r2SCAN on r2SCAN+rVV10 geometries run on (2×2) phase of fcc-site O on Ir(111) at 1/4 ML coverage, C atom (bonded to 3 H and C; one of 3 alike) of intact adsorbed dicobalt hexacarbonyl tert-butylacetylene, surface concentration Γ = 0.98 nm⁻² (remark: at best metastable, as a reacted form is lower) finished: ground-state Bader charge of C = 0.01 e, C Bader charge (core-hole state, incl. hole charge) = -1.10 e, adsorbate Bader electron gain in the core-hole state (overstates charge transfer) = 0.53, range of initial-state C 1s core-level shifts among like atoms (max − min) = 0.23 eV